[SevenNet-0 (machine-learned potential)] HfPt2 (space group I4/mmm, #139): mean atomic volume = 17.2 A^3/atom
[r2SCAN meta-GGA] Ir2Si (space group Fm-3m, #225): mean atomic volume = 14.8 A^3/atom
[r2SCAN meta-GGA] PdAuSb2 (space group P-3m1), at 1 GPa: mean atomic volume = 22.0 A^3/atom
[rev-vdW-DF2] RbLiSe (space group P4/nmm, #129), -2.4% strain applied along the [100] axis: mean atomic volume = 26.5 A^3/atom